{"formula": "low-density a-InGaZnO4 (ρ = 5.24 g/cm³)", "case": "Ga atom (with a share of the trapped electrons; neighbours O at 1.86, 1.89 and 1.95 Å; nearest metal Ga at 2.58 Å; 1.44 Å from the defect) at an O vacancy holding one H (charge -1; as H on metal; the missing O was bonded to 2 Ga and 1 Zn; nearest metals Ga at 1.4 Å, Ga at 1.4 Å, Zn at 1.9 Å, Ga at 3.8 Å and In at 3.8 Å)", "xc": "HSE06 on r2SCAN geometries", "remark": "such values missed their lab check; a learned potential made the glass; metals trap two of the electrons, and in HSE06 such forms are almost never as stable as charge +1", "quadrupole coupling C_Q of ⁷¹Ga [MHz]": -17.6, "field-gradient asymmetry η": 0.59}